* monoclinic ZrO2 (P21/c), Cl on O's site next to Ta on Zr's site, charge +1, spin 1/2, on the O site with 3 Zr at a mean 2.09 Å, about C1 symmetry: DD-PBE0 on HSE06 geometries total spin population on the Cl atoms 0.03 electrons, total spin population on the O atoms 0.25 electrons, total spin population on the Ta atoms 0.62 electrons, total spin population on the Zr atoms 0.10 electrons